First-principles data

Calculations on the junction between Hg0.625Zn0.375S0.1875Se0.8125 and Hg0.0625Zn0.875Cd0.0625Se0.4375Te0.5625, strained to InP (001) with HSE06 with spin–orbit coupling yield an electron barrier from Hg0.625Zn0.375S0.1875Se0.8125 into Hg0.0625Zn0.875Cd0.0625Se0.4375Te0.5625 of 1.314 eV, a hole barrier from Hg0.625Zn0.375S0.1875Se0.8125 into Hg0.0625Zn0.875Cd0.0625Se0.4375Te0.5625 of -0.303 eV, a computed energy gap of Hg0.625Zn0.375S0.1875Se0.8125 of 0.639 eV and a computed energy gap of Hg0.0625Zn0.875Cd0.0625Se0.4375Te0.5625 of 1.651 eV. With HSE06 with spin–orbit coupling, we obtain for Hg0.1875Cd0.125Mg0.6875S/Al0.3125Ga0.6875As0.75Sb0.25 on Ge(110) (remark: this method failed a lab check: barrier for electrons) an electron barrier from Hg0.1875Cd0.125Mg0.6875S into Al0.3125Ga0.6875As0.75Sb0.25 of 0.533 eV. With HSE06 with spin–orbit coupling, we obtain for GaSb/In0.9375Al0.0625As on GaSb(110) an electron barrier from GaSb into In0.9375Al0.0625As of -0.881 eV, a hole barrier from GaSb into In0.9375Al0.0625As of 0.621 eV, a computed energy gap of GaSb of 0.593 eV and a computed energy gap of In0.9375Al0.0625As of 0.334 eV. Calculations on GaAs0.875P0.125/Al0.9375Ga0.0625As on Al0.9375Ga0.0625As(001) with HSE06 with spin–orbit coupling yield an electron barrier from GaAs0.875P0.125 into Al0.9375Ga0.0625As of 0.091 eV, a hole barrier from GaAs0.875P0.125 into Al0.9375Ga0.0625As of 0.533 eV, a computed energy gap of GaAs0.875P0.125 of 1.365 eV and a computed energy gap of Al0.9375Ga0.0625As of 1.990 eV. With HSE06 with spin–orbit coupling, we obtain for the junction between CdSTe (Te content 37.5%) and AlGaSb (Al content 37.5%), strained to GaSb (110) (remark: this method failed a lab check: barrier for electrons) an electron barrier from CdS0.625Te0.375 into Al0.375Ga0.625Sb of 0.890 eV. Calculations on the junction between MgTe and Hg0.3125Cd0.6875Se0.125Te0.875, strained to MgTe (001) with HSE06 with spin–orbit coupling yield an electron barrier from MgTe into Hg0.3125Cd0.6875Se0.125Te0.875 of -1.578 eV, a hole barrier from MgTe into Hg0.3125Cd0.6875Se0.125Te0.875 of -0.805 eV, a computed energy gap of MgTe of 3.003 eV and a computed energy gap of Hg0.3125Cd0.6875Se0.125Te0.875 of 0.619 eV. Calculations on PbZr0.5Ti0.5O3/KNbO3 on GdScO3(001) with a dielectric-dependent hybrid with spin–orbit coupling (remark: this method failed a lab check: barrier for electrons) yield an electron barrier from PbZr0.5Ti0.5O3 into KNbO3 of -1.091 eV. Calculations on the junction between InGaSb (In content 25%) and InAs, strained to AlP0.0625Sb0.9375 (001) with HSE06 with spin–orbit coupling yield an electron barrier from In0.25Ga0.75Sb into InAs of -0.782 eV, a hole barrier from In0.25Ga0.75Sb into InAs of 0.631 eV, a computed energy gap of In0.25Ga0.75Sb of 0.393 eV and a computed energy gap of InAs of 0.243 eV. Calculations on the junction between Sr0.5Ca0.5HfO3 and PbHfO3, strained to Sr0.5Ca0.5HfO3 (001) with a dielectric-dependent hybrid with spin–orbit coupling (remark: this method failed a lab check: barrier for electrons) yield an electron barrier from Sr0.5Ca0.5HfO3 into PbHfO3 of -1.800 eV. Calculations on the junction between β-Ga2O3 and β-(Al0.375Ga0.625)2O3, strained to β-AlGaO3 (010) with a dielectric-dependent hybrid with spin–orbit coupling yield an electron barrier from β-Ga2O3 into β-(Al0.375Ga0.625)2O3 of 0.820 eV, a computed energy gap of β-Ga2O3 of 5.234 eV and a computed energy gap of β-(Al0.375Ga0.625)2O3 of 6.045 eV. With HSE06 with spin–orbit coupling, we obtain for the junction between AlP and AlGaP (Al content 68.75%), strained to GaAs (001) an electron barrier from AlP into Al0.6875Ga0.3125P of 0.160 eV, a hole barrier from AlP into Al0.6875Ga0.3125P of -0.208 eV, a computed energy gap of AlP of 1.886 eV and a computed energy gap of Al0.6875Ga0.3125P of 1.838 eV. Calculations on the junction between In0.8125Al0.1875As0.8125Sb0.1875 and InAlAs (In content 93.75%), strained to GaSb (001) with HSE06 with spin–orbit coupling yield an electron barrier from In0.8125Al0.1875As0.8125Sb0.1875 into In0.9375Al0.0625As of -0.189 eV, a hole barrier from In0.8125Al0.1875As0.8125Sb0.1875 into In0.9375Al0.0625As of 0.096 eV, a computed energy gap of In0.8125Al0.1875As0.8125Sb0.1875 of 0.451 eV and a computed energy gap of In0.9375Al0.0625As of 0.359 eV. Calculations on the junction between β-Ga2O3 and β-(Al0.75In0.25)2O3, strained to β-Al0.75In0.25GaO3 (010) with a dielectric-dependent hybrid with spin–orbit coupling yield an electron barrier from β-Ga2O3 into β-(Al0.75In0.25)2O3 of 0.811 eV, a computed energy gap of β-Ga2O3 of 5.050 eV and a computed energy gap of β-(Al0.75In0.25)2O3 of 6.098 eV. Calculations on the junction between K0.5Ag0.5TaO3 and K0.5Na0.5NbO3, strained to SrTiO3 (001) with a dielectric-dependent hybrid with spin–orbit coupling (remark: this method failed a lab check: barrier for electrons) yield an electron barrier from K0.5Ag0.5TaO3 into K0.5Na0.5NbO3 of -0.657 eV. Calculations on the junction between InAlP (In content 87.5%) and InGaP (In content 87.5%), strained to InP (001) with HSE06 with spin–orbit coupling yield an electron barrier from In0.875Al0.125P into In0.875Ga0.125P of -0.163 eV, a hole barrier from In0.875Al0.125P into In0.875Ga0.125P of -0.064 eV, a computed energy gap of In0.875Al0.125P of 1.573 eV and a computed energy gap of In0.875Ga0.125P of 1.345 eV. Calculations on Zn0.0625Mg0.9375S0.6875Se0.3125/Zn0.125Cd0.4375Mg0.4375S on GaAs(001) with HSE06 with spin–orbit coupling yield an electron barrier from Zn0.0625Mg0.9375S0.6875Se0.3125 into Zn0.125Cd0.4375Mg0.4375S of -0.643 eV, a hole barrier from Zn0.0625Mg0.9375S0.6875Se0.3125 into Zn0.125Cd0.4375Mg0.4375S of -0.107 eV, a computed energy gap of Zn0.0625Mg0.9375S0.6875Se0.3125 of 3.859 eV and a computed energy gap of Zn0.125Cd0.4375Mg0.4375S of 3.110 eV.